Q: What does r2SCAN give for CuMnPtS4 (Imma, no. 74)?
A: The largest spin magnetic moment in an atom-centered sphere is 3.66 Bohr magnetons, the splitting between spin-up and spin-down bands averaged over the top 1 eV of filled states is 0.038 eV, the average spin splitting within 1 eV above the conduction band minimum is 0.056 eV and the stabilization energy of the best altermagnetic state over the best competing magnetic state is 20 meV per magnetic atom.

Task: estimate the r2SCAN result for Cr3Fe (Cmmm, no. 65).
Answer: largest spin magnetic moment in an atom-centered sphere 2.86 Bohr magnetons

Q: What does r2SCAN give for FeRh14Zn (Amm2, no. 38)?
A: The largest spin magnetic moment in an atom-centered sphere is 3.37 Bohr magnetons.

Q: What does r2SCAN give for Zr2CoP (Amm2, no. 38)?
A: The largest spin magnetic moment in an atom-centered sphere is 1.31 Bohr magnetons.